Simulation summary

orthorhombic Pca2_1 Hf0.5Zr0.5O2 with Gd and Sc on 6.25% and 6.25% of the cation sites and compensating V_O on 3.12% of the O sites, stress-free, one quasi-random Hf14Zr14Gd2Sc2O62 cell by DFT-LDA (remark: not checked against measurements; the polar phase is strongly distorted) → average ion-clamped dielectric constant ε_∞ 5.22
monoclinic P21/c HfO2 doped with 12.5% Ce on the cation sites, stress-free, one quasi-random Hf28Ce4O64 cell by GGA-PBEsol (remark: not checked against measurements) → average ion-clamped dielectric constant ε_∞ 5.26
m-phase ZrO2 (P21/c) containing germanium at 3.12% and titanium at 3.12% of all cations, stress-free, one quasi-random Zr30GeTiO64 cell by r2SCAN meta-GGA (remark: not checked against measurements) → average ion-clamped dielectric constant ε_∞ 4.88
polar orthorhombic (Pca21) HfO2 with Zr on 75% of the cation sites, stress-free, one quasi-random Zr24Hf8O64 cell by DFT-LDA (remark: not checked against measurements) → average ion-clamped dielectric constant ε_∞ 5.42
tetragonal P42/nmc HfO2 with Ca substituting 3.12% of the cation sites and charge-compensating vacancies on 1.56% of the O sites, stress-free, one quasi-random Hf31CaO63 cell by r2SCAN meta-GGA (remark: not checked against measurements; the tetragonal cell is distorted, and is tetragonal only on average; the atoms moved further after the cell was relaxed, which leaves some stress) → average ion-clamped dielectric constant ε_∞ 4.65
tetragonal P42/nmc Hf0.5Zr0.5O2 with Mg substituting 3.12% of the cation sites and charge-compensating vacancies on 1.56% of the O sites, clamped to the polar phase's (111) plane at 0% biaxial strain, in its own lowest orientation, one quasi-random Zr16Hf15MgO63 cell by DFT-LDA (remark: not checked against measurements) → average ion-clamped dielectric constant ε_∞ 5.33
polar orthorhombic HfO2 doped with 75% Zr (cation-site basis), dopant-ordered by filling adjacent cation planes perpendicular to the Pca2_1 c axis in turn, stress-free, Zr24Hf8O64 cell by HSE06 hybrid DFT (remark: not checked against measurements) → average ion-clamped dielectric constant ε_∞ 4.62
polar orthorhombic (Pca21) ZrO2 with Al on 3.12% of the cation sites and F on 1.56% of the anion sites, stress-free, one quasi-random Zr31AlO63F cell by HSE06 hybrid DFT (remark: not checked against measurements) → average ion-clamped dielectric constant ε_∞ 4.61
Ba+W co-substituted ZrO2 with the tetragonal P42/nmc structure (cation-site fractions: 6.25% Ba, 6.25% W), stress-free, one quasi-random Zr28Ba2W2O64 cell by GGA-PBEsol (remark: not checked against measurements; the tetragonal cell is distorted, and is tetragonal only on average) → average ion-clamped dielectric constant ε_∞ 5.56
HfO2, tetragonal, S.G. P42/nmc, 12.5% of cation sites occupied by Ti, clamped to the polar phase's (001) plane at -2% biaxial strain, in its own lowest orientation, one quasi-random Hf28Ti4O64 cell by DFT-LDA (remark: not checked against measurements; the tetragonal cell is distorted, and is tetragonal only on average) → average ion-clamped dielectric constant ε_∞ 5.36
tetragonal (P42/nmc) HfO2 with Mg on 3.12% of the cation sites and compensating vacancies on 1.56% of the O sites, clamped to the polar phase's (001) plane at +1% biaxial strain, in its own lowest orientation, one quasi-random Hf31MgO63 cell by r2SCAN+rVV10 (remark: not checked against measurements; the tetragonal cell is distorted, and is tetragonal only on average) → average ion-clamped dielectric constant ε_∞ 4.64
tetragonal P42/nmc ZrO2 with Er substituting 12.5% of the cation sites and charge-compensating vacancies on 3.12% of the O sites, stress-free, one quasi-random Zr28Er4O62 cell by HSE06 hybrid DFT (remark: not checked against measurements) → average ion-clamped dielectric constant ε_∞ 4.60